Calculated properties

compound & space group & system & method & work function Φ [eV] & experiment \\
\hline
In₈Sn₃(100) surface & C2/m & 5.1-Å-thick slab & vdW-DF & 3.90 & - \\
Mo(001) surface & Pm3̄n & 3.1-Å-thick slab & MS0 & 4.20 & Mo (bcc, Im-3m): work function 4.53 eV (single crystal, (001) face) \\